Computed values

Q: What does HSE06 give for C$_{\mathrm{O}}$ in polar orthorhombic zirconia (Wyckoff position 4a (0.13, 0.43, 0.36)) (remark: further charges may be stable)?
A: The (0/−2) level relative to the valence band maximum is 3.22 eV and the (0/−2) level's depth below the conduction band minimum is 2.29 eV.

Task: estimate the HSE06 result for the (0001) surface plane of La1 O6 Sb1 Ti1 [P$\bar{3}$1c, no. 163] (outermost layer half a plane of La, subsurface 3 O, from the bulk band edges).
Answer: valence band maximum below the vacuum level 5.78 eV

Task: estimate the r2SCAN with HSE06 band edges result for F$_{\mathrm{O}}$ in thortveitite (scandium disilicate) (8j, frac. coords. 0.24 0.16 0.21).
Answer: zero-phonon line for hole capture in charge state 0 5.15 eV, relaxation energy E$_{rel}$ (hole capture, initial charge 0) 1.08 eV, ⟨ħω⟩ (h⁺ capture, initial q = 0) 81 meV, lower bound on the Huang–Rhys factor S for hole capture in charge state 0 13.2, classical hole capture barrier from the configuration coordinate diagram (initial charge 0) 3.87 eV and vertical emission energy for radiative hole capture by the 0 state 4.08 eV

Q: What does r2SCAN give for a dilute Al solute in hexagonal close-packed rhenium (remark: it replaces Re)?
A: The solution energy E$_{sol}$ (elemental solute reference) is -0.17 eV, the enthalpy of solution at saturation is 0.75 eV, the ΔV is -0.1 Å³ per solute atom and the E$_{bind}$ of the solute with its most strongly bound neighboring vacancy is 0.18 eV.

Task: estimate the r2SCAN result for the (100) surface plane of ordered Sr$_{0.5}$Ca$_{0.5}$O$_{2}$ [C2/m, no. 12] (outermost layer O, subsurface O and SrCa).
Answer: O surface-atom displacement along the outward normal, referenced to the slab center 0.01 Å

Q: What does r2SCAN give for the (100) surface of LaRhO3 [Pnma] (ending in 2 O over La, from the bulk band edges)?
A: The EA is 3.63 eV.

Q: What does r2SCAN+rVV10 give for the (11-1) surface of Ba7SrPd3 [Cm] (ending in 2 Ba over Pd, 2 Ba and Sr)?
A: The vacuum work function is 2.45 eV.

Q: What does r2SCAN give for the (11$\bar{1}$) surface plane of M'-ytterbium tantalate (outermost layer O, subsurface 2 O)?
A: The specific surface energy is 0.99 J/m².